With HSE06+D3(BJ), we obtain for AsS2 (P-3m1) (remark: doubtful: it includes the strain energy of another functional's geometry) an energy relative to the P21 structure of 184.1 meV/atom. With LDA, we obtain for M-YTaO4 (C2/c, no. 15) (remark: doubtful: it includes the strain energy of another functional's geometry) an energy relative to the P21 structure of -54.23 meV/atom.